First-principles data

Task: estimate the scalar-relativistic ωB97M-V result for an isolated pair of neutral Mn and I atoms (lowest electronic state found, head-on collision, by centre-of-mass energy) (remark: not checked against measurements).
Answer: internuclear separation at closest approach for E = 1000 eV 0.619 Å and internuclear separation at closest approach for E = 3000 eV 0.4423 Å

Task: estimate the ωB97X-D3(BJ) result for the transition state for gas-phase ligand exchange between Si(OCH$_{3}$)$_{4}$ and Al(CH$_{3}$)$_{3}$ to give Si(CH$_{3}$)(OCH$_{3}$)$_{3}$ and Al(CH$_{3}$O)(CH$_{3}$)$_{2}$ (reaction path with 2S+1 = 1).
Answer: imaginary frequency magnitude 173 cm^-1 and Hirshfeld fragment charge (first reactant) 0.04 e

Q: What does DD-RSH-CAM give for interstitial As in HfZrO4 in P21 (an ordered alloy) (remark: a lower state may be missing; this method missed its lab check)?
A: The highest stable charge state is 5 e.

Task: estimate the r2SCAN result for lithium replacing silicon in 4H-SiC (4H polytype, quasicubic silicon site, -3 charge state).
Answer: Li–C distance to the 3 nearest C neighbors 2.04 Å, longitudinal force constant Φ$_{L}$(Li–C) for the 3 C atoms nearest to Li 3.2 eV/Å², d(Li–C) for the 4th nearest C atom 2.07 Å and k$_{stretch}$(Li–C) for the 4th nearest C 2.8 eV/Å²

Q: What does r2SCAN-D4//PBE0-D3(BJ) give for the gas-phase reaction Re(CO)4 → Re(CO)3 + CO (remark: not checked against measurements)?
A: The DH_298 (bond dissociation enthalpy) is 221.7 kJ/mol.

Task: estimate the scalar-relativistic Hartree-Fock result for an isolated neutral S–Rb atom pair (pair energy minus the sum of the isolated-atom energies, lowest state found) (remark: not checked against measurements).
Answer: two-body interaction energy at 1.8 Å separation 6.645 eV, two-body interaction energy at 2 Å separation 2.719 eV, two-body interaction energy at 2.2 Å separation 0.505 eV and two-body interaction energy at 2.4 Å separation -0.667 eV

Task: estimate the r2SCAN+rVV10 result for the reaction 1/2 Cl2(g) → Cl(surface) on Cl-covered Ni(111) at a coverage of 4.8 Cl atoms/nm², starting from the clean surface (surface unit cell of 0.62 nm²) (remark: this method missed its lab check; its electronic state is in doubt).
Answer: mean energy change of the reaction on going from zero to this coverage -2.58 eV and ΔE$_{r}$ averaged over the coverage interval starting at 1.6 nm⁻² and ending at this coverage -2.59 eV

Q: What does HSE06 give for interstitial Y in diamond cubic Si in Fd-3m (charge 0, spin 3/2, about Td symmetry, nucleus: Si with 4 Si at 2.35 to 2.36 Å, 8.07 Å from the atom with the most spin, mean of 24 alike) (remark: the ground state is unsure; probably depends on the cell's size; rough, as it's sensitive to the k-mesh; the isotropic part lacks core polarization)?
A: The smallest-magnitude principal value of the ²⁹Si hyperfine tensor is -4.41 MHz, the median-magnitude eigenvalue of A(²⁹Si) is -4.48 MHz and the largest-magnitude principal component of A(²⁹Si) is -4.67 MHz.